DFT results

transition-state theory on optB88-vdW//r2SCAN+rVV10 (no better than guessing on published processes) predicts that the initial uptake of bis(cyclopentadienyl)dimethylhafnium after the inhibitor 3-hexyne (100 Pa; a full layer wherever it stays) on pair of bare W(110) and, as its reference, amorphous SiO$_{2}$ with 4.1 OH/nm² (10 Pa precursor partial pressure) (remark: r2SCAN+rVV10 missed its lab check on sticking probabilities; first steps on ideal surfaces, not a film's selectivity; one patch of a glass that a learned potential made; the slab has a lower form; this approach missed its lab check on selectivity; uptake on W(110) may be too low) has a log10[uptake rate on W(110) / uptake rate on SiO$_{2}$] at 150 °C of -34.0 and a log10[uptake rate on W(110) / uptake rate on SiO$_{2}$] at 250 °C of -29.1.